- a-In-Ga-O (cation ratio In:Ga = 3:1), In atom (bonded to 5 O; 3.13 Å from the defect) at interstitial H (charge -1; as a hydroxyl; nearest metals In at 2.6 Å, In at 2.7 Å, In at 2.8 Å, In at 2.9 Å and In at 3.1 Å): LAK on r2SCAN geometries (remark: such values missed their lab check, which had only other elements; a learned potential made the glass; it may ionize in a larger cell; metals trap two of the electrons, and in HSE06 such forms are almost never as stable as charge +1) ¹¹⁵In quadrupole coupling C_Q (eQV_zz/h) 71 MHz
- amorphous InGaZnO4 (cooled at 270 K/ps), In atom (bonded to 5 O at 2.09 to 2.24 Å), defect-free, quenched sample 3: HSE06 on r2SCAN geometries (remark: such values missed their lab check, which had only other elements; a learned potential made the glass) ¹¹⁵In quadrupole coupling C_Q (eQV_zz/h) 310 MHz
- amorphous In-Ga-Zn-O (In:Ga:Zn = 1:1:2), In atom (bonded to 5 O; to 6 O without the defect; 2.48 Å from the defect) at an O vacancy holding two H (charge 0; as two H on metals; the missing O was bonded to 3 In and 1 Zn; nearest metals In at 2.1 Å, Zn at 2.3 Å, In at 2.5 Å, In at 2.6 Å and Zn at 3.4 Å): LAK on r2SCAN geometries (remark: such values missed their lab check, which had only other elements; a learned potential made the glass; includes a lasting rearrangement of the glass) ¹¹⁵In quadrupole coupling C_Q (eQV_zz/h) 197 MHz
- amorphous In-Ga-Zn oxide (In:Ga:Zn = 4:1:1), In atom (bonded to 5 O; to 4 O without the defect; 3.89 Å from the defect) at an O vacancy holding two H (charge +2; as one H on metal and a hydroxyl; the missing O was bonded to 4 In; nearest metals In at 2.1 Å, In at 2.2 Å, In at 2.3 Å, In at 2.7 Å and In at 3.6 Å): HSE06 on r2SCAN geometries (remark: such values missed their lab check, which had only other elements; a learned potential made the glass; includes a lasting rearrangement of the glass) ¹¹⁵In quadrupole coupling C_Q (eQV_zz/h) 145 MHz
- amorphous In2O3, In atom (bonded to 6 O at 2.10 to 2.30 Å) (the lower in coupling of 2 such), defect-free, quenched sample 1: HSE06 on r2SCAN geometries (remark: such values missed their lab check, which had only other elements; a learned potential made the glass) ¹¹⁵In quadrupole coupling C_Q (eQV_zz/h) -225 MHz
- amorphous In-Ga-Zn-O (In:Ga:Zn = 3:1:2), In atom (bonded to 4 O; 3.35 Å from the defect) at interstitial H (charge -1; as H on metal; nearest metals In at 1.7 Å, Ga at 2.9 Å, In at 3.0 Å, In at 3.4 Å and In at 3.4 Å): HSE06 on r2SCAN geometries (remark: such values missed their lab check, which had only other elements; a learned potential made the glass; usually not the lowest form at this charge; the sign means little, as η is near 1) ¹¹⁵In quadrupole coupling C_Q (eQV_zz/h) -293 MHz
- amorphous In-Ga-Zn-O (In:Ga:Zn = 5:1:3), In atom (bonded to 5 O and 1 H; to 5 O without the defect; 2.05 Å from the defect) at interstitial H (charge -1; as H on metal; nearest metals In at 2.0 Å, In at 2.1 Å, In at 2.3 Å, Zn at 2.8 Å and Ga at 3.4 Å): LAK on r2SCAN geometries (remark: such values missed their lab check, which had only other elements; a learned potential made the glass; usually not the lowest form at this charge) ¹¹⁵In quadrupole coupling C_Q (eQV_zz/h) -125 MHz
- a-In-Zn-O (cation ratio In:Zn = 2:1), In atom (bonded to 5 O; 2.77 Å from the defect) at an O vacancy holding two H (charge 0; as two H on metals; the missing O was bonded to 4 In; nearest metals In at 2.1 Å, In at 2.2 Å, In at 2.7 Å, In at 3.0 Å and In at 3.5 Å): HSE06 on r2SCAN geometries (remark: such values missed their lab check, which had only other elements; a learned potential made the glass; the structure isn't a minimum in HSE06) ¹¹⁵In quadrupole coupling C_Q (eQV_zz/h) 123 MHz
- amorphous In-Ga-Zn oxide (In:Ga:Zn = 4:2:3), In atom (bonded to 6 O at 2.13 to 2.53 Å), defect-free, quenched sample 3: LAK on r2SCAN geometries (remark: such values missed their lab check, which had only other elements; a learned potential made the glass) ¹¹⁵In quadrupole coupling C_Q (eQV_zz/h) -172 MHz
- amorphous In-Ga-Zn-O (In:Ga:Zn = 2:1:2), In atom (bonded to 4 O; 3.45 Å from the defect) at an O vacancy holding one H (charge -1; as H on metal; the missing O was bonded to 1 In, 1 Ga and 1 Zn; nearest metals Ga at 1.9 Å, Zn at 1.9 Å, In at 2.2 Å, In at 3.5 Å and Ga at 3.5 Å): HSE06 on r2SCAN geometries (remark: such values missed their lab check, which had only other elements; a learned potential made the glass; it may ionize in a larger cell; metals trap two of the electrons, and in HSE06 such forms are almost never as stable as charge +1) ¹¹⁵In quadrupole coupling C_Q (eQV_zz/h) 345 MHz
- amorphous In-Zn oxide (In:Zn = 5:1), In atom (bonded to 5 O at 2.04 to 2.32 Å), defect-free, quenched sample 2: HSE06 on r2SCAN geometries (remark: such values missed their lab check, which had only other elements; a learned potential made the glass) ¹¹⁵In quadrupole coupling C_Q (eQV_zz/h) 171 MHz
- amorphous In-Ga-Zn-O (In:Ga:Zn = 10:1:1), In atom (bonded to 6 O; 3.89 Å from the defect) at an O vacancy holding two H (charge +2; as one H on metal and a hydroxyl; the missing O was bonded to 3 In and 1 Zn; nearest metals In at 1.9 Å, In at 2.3 Å, Zn at 2.6 Å, In at 2.8 Å and In at 3.4 Å): LAK on r2SCAN geometries (remark: such values missed their lab check, which had only other elements; a learned potential made the glass) ¹¹⁵In quadrupole coupling C_Q (eQV_zz/h) -196 MHz
- amorphous In-Ga-Zn-O (In:Ga:Zn = 2:1:1), In atom (bonded to 6 O; 2.95 Å from the defect) at interstitial H (charge -1; as a hydroxyl; nearest metals In at 2.6 Å, In at 2.6 Å, Ga at 2.6 Å, In at 3.0 Å and In at 3.1 Å): LAK on r2SCAN geometries (remark: such values missed their lab check, which had only other elements; a learned potential made the glass; it may ionize in a larger cell; metals trap two of the electrons, and in HSE06 such forms are almost never as stable as charge +1; includes a lasting rearrangement of the glass) ¹¹⁵In quadrupole coupling C_Q (eQV_zz/h) -188 MHz
- amorphous In-Ga oxide (In:Ga = 1:1), In atom (bonded to 5 O; 2.87 Å from the defect) at interstitial H (charge -1; as H on metal; nearest metals Ga at 1.6 Å, Ga at 2.5 Å, Ga at 2.5 Å, In at 2.9 Å and Ga at 3.2 Å): HSE06 on r2SCAN geometries (remark: such values missed their lab check, which had only other elements; a learned potential made the glass; usually not the lowest form at this charge) ¹¹⁵In quadrupole coupling C_Q (eQV_zz/h) -156 MHz
- amorphous In-Ga-Zn-O (In:Ga:Zn = 1:2:1), In atom (bonded to 5 O; 3.52 Å from the defect) at interstitial H (charge -1; as a hydroxyl; nearest metals Ga at 2.5 Å, Ga at 2.6 Å, Zn at 2.6 Å, In at 2.8 Å and Ga at 2.8 Å): r²SCAN (remark: such values missed their lab check, which had only other elements; a learned potential made the glass; it may ionize in a larger cell; metals trap two of the electrons, and in HSE06 such forms are almost never as stable as charge +1) ¹¹⁵In quadrupole coupling C_Q (eQV_zz/h) 270 MHz, ηQ 0.53
- amorphous In-Ga-Zn-O (In:Ga:Zn = 3:1:1), In atom (bonded to 6 O; 3.06 Å from the defect) at an O vacancy holding one H (charge -1; as H on metal; the missing O was bonded to 3 In; nearest metals In at 1.8 Å, In at 2.0 Å, In at 2.5 Å, Zn at 2.6 Å and In at 3.6 Å): r²SCAN (remark: such values missed their lab check, which had only other elements; a learned potential made the glass; metals trap two of the electrons, and in HSE06 such forms are almost never as stable as charge +1) ¹¹⁵In quadrupole coupling C_Q (eQV_zz/h) 80 MHz, ηQ 0.29
- a-In-Zn-O (cation ratio In:Zn = 1:5), In atom (bonded to 5 O; 2.94 Å from the defect) at an O vacancy holding two H (charge +2; as one H on metal and a hydroxyl; the missing O was bonded to 1 In and 3 Zn; nearest metals Zn at 1.9 Å, Zn at 2.2 Å, In at 2.3 Å, Zn at 2.8 Å and Zn at 3.1 Å): HSE06 on r2SCAN geometries (remark: such values missed their lab check, which had only other elements; a learned potential made the glass) ¹¹⁵In quadrupole coupling C_Q (eQV_zz/h) 139 MHz
- a-In-Zn-O (cation ratio In:Zn = 1:1), In atom (bonded to 6 O at 2.12 to 2.41 Å), defect-free, melt-quenched sample 3: LAK on r2SCAN geometries (remark: such values missed their lab check, which had only other elements; a learned potential made the glass) ¹¹⁵In quadrupole coupling C_Q (eQV_zz/h) 201 MHz
- amorphous In-Zn oxide (In:Zn = 1:2), In atom (bonded to 5 O at 2.05 to 2.23 Å), defect-free, quenched sample 1: r²SCAN (remark: such values missed their lab check, which had only other elements; a learned potential made the glass) ¹¹⁵In quadrupole coupling C_Q (eQV_zz/h) 116 MHz, ηQ 0.14
- amorphous In-Ga-Zn oxide (In:Ga:Zn = 2:1:3), In atom (bonded to 6 O; 3.63 Å from the defect) at an O vacancy holding two H (charge +2; as one H on metal and a hydroxyl; the missing O was bonded to 1 In and 2 Zn; nearest metals Zn at 1.9 Å, In at 2.2 Å, Zn at 2.4 Å, In at 3.1 Å and Zn at 3.6 Å): LAK on r2SCAN geometries (remark: such values missed their lab check, which had only other elements; a learned potential made the glass) ¹¹⁵In quadrupole coupling C_Q (eQV_zz/h) -163 MHz